DFT results

Crystal  Symmetry  Case  Method  Result
Sb4O2S3  P-1  -  r2SCAN+rVV10 shifted to the HSE06 gap  refractive index at 589 nm in a direction 27° from the b axis 3.05; principal refractive index at 589 nm (29° from a) 3.36; refractive index (589 nm, 36° from c) 3.96
C15H8BrNS2  P-1  -  r2SCAN+rVV10  44 component of the elastic stiffness tensor in Voigt notation 2.3 GPa; 55 component of the elastic stiffness tensor in Voigt notation 11.2 GPa; 66 component of the elastic stiffness tensor in Voigt notation 4.5 GPa; 14 component of the elastic stiffness tensor in Voigt notation 0.5 GPa; 15 component of the elastic stiffness tensor in Voigt notation 1.8 GPa; 16 component of the elastic stiffness tensor in Voigt notation -4.3 GPa
CsLiSnO3  P21/m  -  DFT-r2SCAN  n-type DOS effective mass 0.43 m_0; conduction band effective density of states Nc at 300 K 7e+18 cm^-3; energy separation to the next conduction band 1.61 eV; hole effective mass 3.8 m_0; mdh* 8.5 m_0; effective DOS Nv (T = 300 K) 6.2e+20 cm^-3
Ca2Pd3Sn2  R3m  -  DFT-r2SCAN  DOS at EF with SOC 0.58 per eV per atom
TaAl12  Im-3  -  DFT-r2SCAN  11 component of the elastic stiffness tensor in Voigt notation 133 GPa; 12 component of the elastic stiffness tensor in Voigt notation 58.5 GPa; 44 component of the elastic stiffness tensor in Voigt notation 23.3 GPa
Rb2U2VS6  C2/m  -  r2SCAN+rVV10  local magnetic moment on U 2.01 μ_B; local magnetic moment on V 2.26 μ_B
Rb3PaV2Te6  C2/m  -  r2SCAN+rVV10  shortest V–Te bond length 2.88 angstrom; shortest Pa–Te bond length 3.02 angstrom; shortest Rb–Te bond length 3.53 angstrom
Tm2Mn2O7  Fd-3m  -  r2SCAN+U  me* 1.00 m_0
AgCuPSe4  I-4  -  r2SCAN+rVV10  silver 4d density of states at the Fermi energy per eV per silver atom 0.54; copper 3d density of states at the Fermi energy per eV per copper atom 1.08; phosphorus 3p density of states at the Fermi energy per eV per phosphorus atom 0.033; selenium 4p density of states at the Fermi energy per eV per selenium atom 1.07
Nb6AlSn  Pm-3  119Sn Mössbauer spectrum  DFT-r2SCAN  chemical isomer shift of tin relative to SnO2 or CaSnO3 1.43 mm/s; quadrupole splitting (QS) at the Sn site 0.00 mm/s
Cu2Au3Al2  Immm  -  DFT-r2SCAN  small-sphere absorption in water over the 400–700 nm range 16 μm²/μm³; small-sphere absorption in water over the 700–1350 nm range 4.5 μm²/μm³
CrAsO4  I41md  -  r2SCAN+U  number of electrons in occupied 2p states per O atom 4.9; oxygen 2p band centre (filled states only, valence band top at zero) -4.20 eV
Nb5B2As  I4/mcm  -  DFT-r2SCAN  ωp 3.12 eV; square root of the mean-square Fermi velocity 4.54 ×10⁵ m/s; ρ0λ product 25.3 ×10⁻¹⁶ Ω m²; ħω_p,min 3.11 eV; largest principal value of ωp 3.12 eV; best-axis ρλ 25.0 ×10⁻¹⁶ Ω m²
Cs3U2NpSe9  P-3m1  -  r2SCAN+rVV10  local magnetic moment on U 1.29 μ_B; local magnetic moment on Np 2.89 μ_B
Sc2ZrSnC  P4/mmm  -  DFT-r2SCAN  bare intraband plasma frequency ħω_p 3.57 eV; minimum unscreened plasma energy over polarizations 3.41 eV; position of the lowest plasmon resonance 16.31 eV; fraction of incident sunlight absorbed by an opaque specimen 54 %; visible light transmittance of a 10 nm film 30 %; energy width ΔE of the hyperbolic window 0.00 eV
Na2YInO4  P2/m  -  DFT-r2SCAN  shortest In–O bond length 2.23 angstrom; shortest Y–O bond length 2.26 angstrom; shortest Na–O bond length 2.43 angstrom